Simulation summary

Q: What does PET-OMAD-S+D3(BJ) (machine-learned potential) give for WMoS2Se2 (Pm, No. 6) (+1% equibiaxial strain in (001))?
A: The energy relative to the unstrained cell is 3.004 meV/atom and the mean in-plane stress, positive in tension is 2.693 GPa.

Q: What does DFT-PBE give for CdZn2S3 (P3m1, No. 156) (-2.4% equibiaxial strain in (0001))?
A: The energy relative to the unstrained cell is 10.35 meV/atom and the mean in-plane stress, positive in tension is -3.022 GPa.

Q: What does DFT-r2SCAN give for akimotoite (MgSiO3) (R-3) (+3% biaxial strain in the (0001) plane, other dimensions held)?
A: The energy relative to the unstrained cell is 27.82 meV/atom and the mean in-plane stress, positive in tension is 16.56 GPa.

Q: What does CHGNet 0.3.0+D3(BJ) (machine-learned potential) give for Sn2GeSe6 (C2/m, No. 12) (-1.2% equibiaxial strain in (001))?
A: The energy relative to the unstrained cell is 0.630 meV/atom and the mean in-plane stress, positive in tension is -0.404 GPa.

Q: What does DFT-PBE give for Ba2SrPbHf4O12 (I4/mmm, No. 139) (-2.4% strain along [100], no Poisson relaxation)?
A: The energy relative to the unstrained cell is 7.961 meV/atom and the uniaxial stress, positive in tension is -7.279 GPa.

Task: estimate the PET-OMat-S (machine-learned potential) result for lanthanum hexaboride (Pm-3m, No. 221) (+3% shear deformation between [110] and [001]).
Answer: energy relative to the unstrained cell 2.222 meV/atom and shear stress 2.365 GPa

Q: What does PET-MAD-S 1.6 (machine-learned potential) give for Hf3TiVN5 (Imm2, No. 44) ([010] axis strained uniaxially by +1%)?
A: The energy relative to the unstrained cell is 1.553 meV/atom and the uniaxial stress, positive in tension is 4.744 GPa.

Task: estimate the MEAM (force field) result for Fe13Mn3 (P4/mmm) (-1.5% biaxial strain in the (001) plane).
Answer: energy relative to the unstrained cell 3.344 meV/atom and mean in-plane stress, positive in tension -2.929 GPa

Q: What does DFT-PBEsol give for GeSi2O6 (C2, No. 5) (-3% equibiaxial strain in (001))?
A: The energy relative to the unstrained cell is 6.198 meV/atom and the mean in-plane stress, positive in tension is -2.533 GPa.

Q: What does DFT-PBEsol give for γ-stannous fluoride (+2% biaxial strain parallel to (001), zero out-of-plane strain)?
A: The energy relative to the unstrained cell is 0.578 meV/atom and the mean in-plane stress, positive in tension is 0.820 GPa.

Q: What does PET-MAD-S 1.6 (machine-learned potential) give for Zn5S2Se2Te (R3m, No. 160) (+0.8% equibiaxial strain in (10-10))?
A: The energy relative to the unstrained cell is 1.057 meV/atom and the mean in-plane stress, positive in tension is 0.924 GPa.

Task: estimate the r²SCAN+D3(BJ)-ATM result for Al5GaP6 (P31m, No. 157) (+1.6% biaxial strain parallel to (0001), zero out-of-plane strain).
Answer: energy relative to the unstrained cell 7.241 meV/atom and mean in-plane stress, positive in tension 3.446 GPa

Task: estimate the PET-OMAD-S+D3(BJ) (machine-learned potential) result for Ga3AlP2As2 (Pm, No. 6) (+0.8% equibiaxial strain in (001)).
Answer: energy relative to the unstrained cell 1.271 meV/atom and mean in-plane stress, positive in tension 1.224 GPa

Task: estimate the SevenNet-0+D3(BJ) (machine-learned potential) result for Y2ScGaN4 (R-3m, No. 166) (-4.5% strain along [1-100], no Poisson relaxation).
Answer: energy relative to the unstrained cell 23.95 meV/atom and uniaxial stress, positive in tension -14.27 GPa

Task: estimate the rVV10 result for WMo3O12 (Pm, No. 6) (+2.4% equibiaxial strain in (001)).
Answer: energy relative to the unstrained cell 9.972 meV/atom and mean in-plane stress, positive in tension 4.876 GPa

Q: What does PET-OMAD-S (machine-learned potential) give for ScInAl2N4 (I-4) (-3% biaxial strain in the (001) plane)?
A: The energy relative to the unstrained cell is 13.57 meV/atom and the mean in-plane stress, positive in tension is -6.079 GPa.